crystal; symmetry; system; method; remark; result; experimental value
HfNb2Ge; -; (001) film, about 8 Å thick (on the ordered crystal's own axes), with Ta for the outermost Nb; r2SCAN; -; work function φ 4.38 eV; -
Ba1 S4 Ti1 (110); C2/c, no. 15; t_film = 12.7 Å; MGGAC; -; computed energy band gap 1.81 eV; -
Cu2 Pd1 Sn4 (10-11); R-3m, no. 166; t_film = 11.0 Å; LDA; -; surface energy 0.99 J/m²; -
Al2 Ba1 Pt1 (11-20); R3m, no. 160; t_film = 4.4 Å; rMS-RPBEl; doubtful: it includes the strain energy of another functional's geometry; surface energy 0.84 J/m²; -
Nb1 Ti1 (110); I4/mmm, no. 139; t_film = 11.4 Å; r2SCAN; -; work function φ 3.41 eV; -
Au3 Ni1; P4/mmm, no. 123; -; LDA; -; density of states N(E) averaged over approximately EF ± 0.4 eV 0.940 states/eV per atom; -
Te8 V1 Zr3; R-3m, no. 166; antimony at the tellurium position (Sb_Te) (next to 1 V and 2 Zr), 1 of 16 replaced; r²SCAN+D3(BJ); -; "density of states N(E) averaged over approximately EF ± 0.4 eV 0.427 states/eV per atom; electron spin polarization in an energy window around EF 34.31 %; net magnetic moment of the simulation cell (spin only) 2.774 μ_B; largest atomic spin magnetic moment 1.878 μ_B"; -
ZrNb3CN3; P3m1; (11-20) surface, 7.6 Å film; HSE06; -; computed energy band gap 0.00 eV; -
hexagonal ZrO; P-62m; (10-10) surface, 7.6 Å film; HISS; -; density of states N(E) averaged over approximately EF ± 0.2 eV 0.366 states/eV per atom; -
Hg4 Se6 Si1; Cc, no. 9; germanium at the silicon position (Ge_Si), 1 of 4 replaced; LDA; doubtful: it includes the strain energy of another functional's geometry; substitutional energy 0.75 eV; -
ordered In0.6Al0.4P; C2/m, no. 12; -; PET-MAD-S 1.6 (machine-learned potential); without LO-TO splitting; ω_max(Γ) 299 cm-1; -
Cd3 Mg1 S2 Se2; Amm2, no. 38; -; HSE06; -; "computed largest eigenvalue gap in the neighborhood of the Fermi level 2.121 eV; computed electronic gap between occupied and empty levels 2.121 eV"; -
Hf2Mn3Fe; -; (10-10) film, about 12 Å thick (on the ordered crystal's own axes), with Co for the outermost Mn; BLYP; -; work function φ 3.00 eV; -
Co2 Fe1 Pt1 (100); I-4m2, no. 119; t_film = 3.6 Å; BEEF-vdW; -; "density of states N(E) averaged over approximately EF ± 0.2 eV 1.274 states/eV per atom; electron spin polarization in an energy window around EF -71.42 %; largest atomic spin magnetic moment 3.032 μ_B"; -
Ag1 Pt2 Sn4; R-3m, no. 166; gallium at the tin position (Ga_Sn) (4-fold site), 1 of 16 replaced; r²SCAN-L; -; density of states N(E) averaged over approximately EF ± 0.4 eV 0.361 states/eV per atom; -
Cu1 F6 Pt1 (10-10); R-3, no. 148; t_film = 7.2 Å; HSE06; -; electron affinity χ 8.78 eV; -
Sc3GeN2; P63/mmc; O substituting for N, 1 in 12; MACE-MPA-0 (machine-learned potential); -; substitutional energy -2.21 eV; -
BaMgAu2Zn2; C2/m; -; r2SCAN; -; density of states N(E) averaged over approximately EF ± 0.4 eV 0.429 states/eV per atom; -
Ag1 Ge4 La2 Pt3; C222, no. 21; antimony at the germanium position (Sb_Ge) (site 3 of 3), 1 of 12 replaced; PBEsol; -; density of states N(E) averaged over approximately EF ± 0.4 eV 0.436 states/eV per atom; -
Al2 Nb1 Ru1; P4/mmm, no. 123; -; HSE06; -; compression modulus 181 GPa; -
Fe11 Si1 (010); Cmmm, no. 65; t_film = 5.9 Å; r2SCAN; -; work function φ 4.90 eV; -
In1 Sb1 Se3; Cmc21, no. 36; -; GW (G0W0@PBEsol); -; computed energy band gap 0.59 eV; In1 Sb1 Se3 (α, orthorhombic): band gap = 1.1 eV
Ag4 Ge2 Hg1 S7; Cc, no. 9; calcium at the silver position (Ca_Ag) (site 4 of 4), 1 of 8 replaced; HSE06; doubtful: it includes the strain energy of another functional's geometry; substitutional energy -2.28 eV; -
Ga2Al2NP3; Cm; (010) surface, 5.5 Å film; r²SCAN+SOC; -; ionisation energy 5.50 eV; -
Co8 Fe1 Ni3 (10-10); P-31m, no. 162; t_film = 7.4 Å; optB88-vdW; -; "density of states N(E) averaged over approximately EF ± 0.2 eV 1.224 states/eV per atom; electron spin polarization in an energy window around EF -79.95 %; largest atomic spin magnetic moment 2.550 μ_B"; -
K2 Li2 S4 Th1; C2/m, no. 12; calcium at the potassium position (Ca_K), 1 of 8 replaced; HSE06; doubtful: the k-mesh, or the interpolation on it, may be too coarse; "computed largest eigenvalue gap in the neighborhood of the Fermi level 2.724 eV; net magnetic moment of the simulation cell (spin only) 0.500 μ_B; largest atomic spin magnetic moment 0.039 μ_B"; -
SrNi2Ga2; I4/mmm; (100) surface, 12.4 Å film; r2SCAN; -; work function φ 3.73 eV; -
Ca1 Hf1 P4 Y2; P2/m, no. 10; neutral yttrium vacancy defect (Vac_Y) (site 2 of 2), supercell of 32 atoms; HSE06; -; density of states N(E) averaged over approximately EF ± 0.4 eV 0.291 states/eV per atom; -
F8 Ni2 Sr1 Zn1 (010); Cmmm, no. 65; t_film = 10.5 Å; r2SCAN; -; magnetization M 0.33 μ_B/atom; -
Re1 S4 Zr1; -; bismuth at the rhenium position (Bi_Re) in a sheet, 1 of 6 replaced; PBEsol; -; ionisation energy 5.80 eV; -
Sn3GeS4Se4; Pm; sheet, 1 layer; HSEsol; -; computed Eg (direct) 1.255 eV; -
Ag1 Cl6 Cu1 Na4; Cmmm, no. 65; -; r2SCAN; -; Debye characteristic temperature from elastic data 267.2 K; -